compound, symmetry, theory, remark, result
Pd3Sn, Fm-3m, PET-MAD-S 1.6 (machine-learned potential), doubtful: the cell is unstable against strain in DFT, elastic stiffness coefficient c11 128.9 GPa; elastic stiffness coefficient c12 152.9 GPa; elastic stiffness coefficient c44 71.15 GPa
hexagonal SrInAs, "P-6m2, hexagonal", DFT (PBEsol), doubtful: the cell is unstable against strain in DFT, elastic stiffness coefficient c11 54.00 GPa; elastic stiffness coefficient c12 76.70 GPa; elastic stiffness coefficient c13 13.51 GPa; elastic stiffness coefficient c33 54.58 GPa; elastic stiffness coefficient c44 22.60 GPa
tetragonal Pb2Lu2O5, "P4/mmm, tetragonal", r2SCAN meta-GGA, doubtful: the cell is unstable against strain in DFT, elastic stiffness coefficient c11 108.4 GPa; elastic stiffness coefficient c12 206.3 GPa; elastic stiffness coefficient c13 74.12 GPa; elastic stiffness coefficient c33 133.9 GPa; elastic stiffness coefficient c44 24.27 GPa
hexagonal Pd2Si, "P6_3/mmc, hexagonal", PET-OMAD-S (machine-learned potential), -, elastic stiffness coefficient c11 242.8 GPa; elastic stiffness coefficient c12 258.6 GPa; elastic stiffness coefficient c13 152.6 GPa; elastic stiffness coefficient c33 200.8 GPa; elastic stiffness coefficient c44 60.25 GPa
cubic PtCu, "Pm-3m, cubic", r2SCAN meta-GGA, doubtful: the cell is unstable against strain in DFT, elastic stiffness coefficient c11 205.0 GPa; elastic stiffness coefficient c12 222.1 GPa; elastic stiffness coefficient c44 106.0 GPa
tetragonal RhCuPt3, "I4mm, tetragonal", PET-OMat-S (machine-learned potential), -, elastic stiffness coefficient c11 204.7 GPa; elastic stiffness coefficient c12 250.1 GPa; elastic stiffness coefficient c13 164.6 GPa; elastic stiffness coefficient c33 385.2 GPa; elastic stiffness coefficient c44 90.14 GPa
trigonal GaAlNSb, "P3m1, trigonal", PET-OMAD-S (machine-learned potential), doubtful: the cell is unstable against strain in DFT, elastic stiffness coefficient c11 159.9 GPa; elastic stiffness coefficient c12 79.27 GPa; elastic stiffness coefficient c13 26.90 GPa; elastic stiffness coefficient c33 98.42 GPa; elastic stiffness coefficient c44 -40.19 GPa
rhombohedral Ni2AgCu3Al2, "R3m, rhombohedral", SevenNet-l3i5 (machine-learned potential), -, elastic stiffness coefficient c11 221.3 GPa; elastic stiffness coefficient c12 112.4 GPa; elastic stiffness coefficient c13 94.59 GPa; elastic stiffness coefficient c33 211.9 GPa; elastic stiffness coefficient c44 22.79 GPa
TiFePb2O6, Fm-3m, SevenNet-0 (machine-learned potential), -, elastic stiffness coefficient c11 85.77 GPa; elastic stiffness coefficient c12 124.1 GPa; elastic stiffness coefficient c44 60.09 GPa
cubic AgBGe4N4, "P-43m, cubic", DFT (PBEsol), doubtful: the cell is unstable against strain in DFT, elastic stiffness coefficient c11 32.92 GPa; elastic stiffness coefficient c12 33.82 GPa; elastic stiffness coefficient c44 -68.85 GPa
rhombohedral ScFeO3, "R-3c, rhombohedral", MACE-MPA-0 (machine-learned potential), -, elastic stiffness coefficient c11 202.3 GPa; elastic stiffness coefficient c12 201.2 GPa; elastic stiffness coefficient c13 53.88 GPa; elastic stiffness coefficient c33 196.1 GPa; elastic stiffness coefficient c44 58.36 GPa
trigonal Pb2NiF6, "P-3m1, trigonal", PET-OMat-S (machine-learned potential), -, elastic stiffness coefficient c11 70.27 GPa; elastic stiffness coefficient c12 91.61 GPa; elastic stiffness coefficient c13 67.31 GPa; elastic stiffness coefficient c33 124.5 GPa; elastic stiffness coefficient c44 18.76 GPa